{"formula": "H4O4P2Zn", "sg": "Pmma", "case": "S substituting for O (2-fold site), substituted fraction x = 1/16", "xc": "rVV10", "remark": "doubtful: the cell isn't fully relaxed", "substitution energy [eV]": 2.88}
{"formula": "ordered Hf0.5Zr0.25Ti0.25S2", "sg": "P1", "case": "As substituting for S (site 8 of 8), substituted fraction x = 1/16", "xc": "r2SCAN+D3(BJ)-ATM", "remark": "doubtful", "substitution energy [eV]": 2.97}
{"formula": "FO3SeY", "sg": "P21/c", "case": "Ga substituting for Se, substituted fraction x = 1/4", "xc": "r²SCAN", "substitution energy [eV]": 0.56}
{"formula": "Sc2GaAl3N6", "sg": "P4mm", "case": "Co substituting for Al (site 3 of 3), 1 in 12", "xc": "PET-OMat-S (machine-learned potential)", "substitution energy [eV]": 3.31}
{"formula": "Ag8Ca3", "sg": "Im-3m", "case": "Pd substituting for Ag (6-fold site), substituted fraction x = 1/32", "xc": "mBEEF", "substitution energy [eV]": -0.44}
{"formula": "Cl6CrCs2Pb", "sg": "I4/m", "case": "Sb substituting for Pb, substituted fraction x = 1/4", "xc": "PBEsol", "substitution energy [eV]": 1.65}
{"formula": "tetragonal BaO3Ti", "case": "Sr substituting for Ba, substituted fraction x = 1/8", "xc": "r²SCAN", "substitution energy [eV]": -0.16}
{"formula": "Fe3Co4NiB4", "sg": "Amm2", "case": "Al substituting for Co (next to 4 B, 2 Co and 9 Fe), 1 in 12", "xc": "MACE-MPA-0 (machine-learned potential)", "substitution energy [eV]": -0.28}
{"formula": "GeMgSr", "sg": "Pnma", "case": "P substituting for Ge, substituted fraction x = 1/8", "xc": "optB86b-vdW", "remark": "doubtful: it includes the strain energy of another functional's geometry", "substitution energy [eV]": -0.48}
{"formula": "Mg4Rh7As6", "sg": "Im-3m", "case": "Zn substituting for Mg, 1 in 8", "xc": "HSE06", "substitution energy [eV]": 1.15}
{"formula": "Bi3InS6", "sg": "Cm", "case": "Se substituting for S (site 3 of 6), 1 in 18", "xc": "LDA", "remark": "doubtful: it includes the strain energy of another functional's geometry", "substitution energy [eV]": 0.10}
{"formula": "Mg2CdSe3", "sg": "Cc", "case": "I substituting for Se (site 2 of 3), 1 in 18", "xc": "optB86b-vdW", "remark": "doubtful: it includes the strain energy of another functional's geometry", "substitution energy [eV]": 1.33}
{"formula": "CoB2SnO6", "sg": "R-3", "case": "Bi substituting for Sn, 1 in 4", "xc": "r²SCAN", "substitution energy [eV]": 2.40}
{"formula": "ordered In0.5Ga0.5As", "sg": "Pmm2", "case": "Al substituting for In (site 1 of 2), substituted fraction x = 1/6", "xc": "HSE06", "substitution energy [eV]": -0.58}
{"formula": "ordered Sn0.3Ge0.6Si0.1", "sg": "Cm", "case": "Al substituting for Sn (site 1 of 3), substituted fraction x = 1/9", "xc": "r²SCAN", "substitution energy [eV]": 0.07}
{"formula": "AsBa2O6Sc", "sg": "Fm-3m", "case": "N substituting for O, substituted fraction x = 1/24", "xc": "r²SCAN", "substitution energy [eV]": 5.31}
{"formula": "infinite-layer CuO2Sr", "sg": "P4/mmm", "case": "Ca substituting for Sr, substituted fraction x = 1/8", "xc": "PBEsol", "substitution energy [eV]": -0.16}
{"formula": "As4Ga2SiZn", "sg": "I-42m", "case": "Ge substituting for Ga, substituted fraction x = 1/10", "xc": "r²SCAN", "substitution energy [eV]": 1.77}
{"formula": "Y2IrSi2", "sg": "C2/m", "case": "Ag substituting for Ir, 1 in 6", "xc": "optB86b-vdW", "remark": "doubtful: it includes the strain energy of another functional's geometry", "substitution energy [eV]": 1.73}
{"formula": "AlHfRh", "sg": "Pnma", "case": "Sn substituting for Al, substituted fraction x = 1/8", "xc": "HSE06", "substitution energy [eV]": 0.74}
{"formula": "Rh3W", "sg": "P63/mmc", "case": "Pd substituting for Rh, substituted fraction x = 1/18", "xc": "MACE-MPA-0 (machine-learned potential)", "substitution energy [eV]": 0.52}
{"formula": "PtTe", "sg": "R-3m", "case": "Se substituting for Te, substituted fraction x = 1/26", "xc": "rVV10", "substitution energy [eV]": 0.13}
{"formula": "TiMn2", "sg": "Fd-3m", "case": "Mg substituting for Mn, 1 in 16", "xc": "r2SCAN+rVV10", "remark": "doubtful", "substitution energy [eV]": 0.43}
{"formula": "D019 Ir3W", "case": "Lu substituting for W, substituted fraction x = 1/6", "xc": "MS-PBEl", "remark": "doubtful: it includes the strain energy of another functional's geometry", "substitution energy [eV]": -0.82}
{"formula": "Ag2BaSe2SiTe2", "sg": "Fmm2", "case": "Cl substituting for Se, substituted fraction x = 1/8", "xc": "LDA", "remark": "doubtful: it includes the strain energy of another functional's geometry", "substitution energy [eV]": -0.26}
{"formula": "TaMo8", "sg": "I4/mmm", "case": "Pb substituting for Mo (next to 6 Mo and 2 Ta), 1 in 24", "xc": "r2SCAN+SOC", "substitution energy [eV]": 2.56}
{"formula": "N8Sc5Ti3", "sg": "R-3m", "case": "In substituting for Sc (site 3 of 3), substituted fraction x = 1/10", "xc": "PBEsol", "substitution energy [eV]": 5.68}
{"formula": "post-perovskite GeMgO3", "case": "Au substituting for Ge, substituted fraction x = 1/6", "xc": "vdW-DF-cx", "remark": "doubtful: it includes the strain energy of another functional's geometry", "substitution energy [eV]": 6.37}
{"formula": "La2Ni2Ga", "sg": "C2/c", "case": "In substituting for Ga, 1 in 6", "xc": "PET-OMat-S (machine-learned potential)", "substitution energy [eV]": 0.33}
{"formula": "ordered In0.2Al0.8P", "sg": "Cm", "case": "Mg substituting for In, substituted fraction x = 1/5", "xc": "PBEsol", "substitution energy [eV]": 0.38}
{"formula": "WP2", "sg": "C2/m", "case": "Si substituting for P (8-fold site), 1 in 24", "xc": "r²SCAN", "substitution energy [eV]": 0.19}
{"formula": "LaAuCuGa2", "sg": "Cmme", "case": "Zn substituting for Au, 1 in 6", "xc": "PBEsol", "substitution energy [eV]": 0.28}